Compound  Symmetry  System  Functional  Remark  Result
Ti6CoZn  I4/mmm  -  DFT (PBEsol)  -  N(E) within ~0.2 eV of E_F 1.054 states/eV per atom; near-E_F spin polarization 5.33 %; maximum site-projected spin moment 0.750 μB
Y4Au3Zn  P4/mmm  -1% isotropic strain within the (001) plane  DFT (PBEsol)  -  N(E) within ~0.2 eV of E_F 0.670 states/eV per atom; strain energy 1.673 meV per atom; average in-plane stress (σ_xx + σ_yy)/2 (tensile > 0) -1.216 GPa
TaCoNi  Cmcm  -  BEEF-vdW  -  N(E) within ~0.2 eV of E_F 0.775 states/eV per atom
Os3Al  Fm-3m  -  vdW-DF-cx  -  N(E) within ~0.2 eV of E_F 1.051 states/eV per atom; mean Fermi speed 2.561 10⁵ m/s
Ba4Co2AuZn  P-6m2  cell parameters taken from Ba4Rh2AuZn  DFT (PBEsol)  -  N(E) within ~0.2 eV of E_F 1.118 states/eV per atom; near-E_F spin polarization -24.04 %; maximum site-projected spin moment 1.167 μB
Ti2Nb2MoNi  P4mm  +3% biaxial strain in the (110) plane  HISS  -  N(E) within ~0.2 eV of E_F 0.750 states/eV per atom
Ge3C2  I-4m2  -  GFN1-xTB (tight binding)  -  N(E) within ~0.2 eV of E_F 0.303 states/eV per atom
BaRh3Zn2  P6/mmm  -  r²SCAN+SOC  doubtful: the average over energy may be far from the value at the Fermi level itself, and can even change the other way  N(E) within ~0.2 eV of E_F 0.943 states/eV per atom
Mo4Nb  I4/m  cell parameters taken from Mo4Cr  DFT (PBEsol)  -  N(E) within ~0.2 eV of E_F 0.506 states/eV per atom
Pd2B  Pnnm  +2.25% biaxial strain in the (001) plane  DFT-LDA  -  N(E) within ~0.2 eV of E_F 0.285 states/eV per atom
Zr4MoN4  I4/m  -1.5% isotropic strain within the (001) plane  MS-PBEl  -  N(E) within ~0.2 eV of E_F 0.193 states/eV per atom; strain energy 11.26 meV per atom; average in-plane stress (σ_xx + σ_yy)/2 (tensile > 0) -9.625 GPa
RhPt3  Pm-3m  -  LAK  -  N(E) within ~0.2 eV of E_F 1.815 states/eV per atom; mean Fermi speed 3.362 10⁵ m/s
Sr4GaSi3  Pmm2  -  DFT (PBEsol)  -  N(E) within ~0.2 eV of E_F 0.391 states/eV per atom
TaRh3B  Pm-3m  cell parameters taken from HfRh3B  MVS  -  N(E) within ~0.2 eV of E_F 1.335 states/eV per atom
TiAu6Zn  P4/mmm  -  MGGAC  -  N(E) within ~0.2 eV of E_F 0.544 states/eV per atom; near-E_F spin polarization 11.82 %; maximum site-projected spin moment 1.114 μB
TbCo4Au  F-43m  -  PBEsol+SOC  -  N(E) within ~0.2 eV of E_F 2.003 states/eV per atom; maximum site-projected spin moment 5.714 μB; highest atom-resolved orbital moment m_L in absolute value 1.250 μB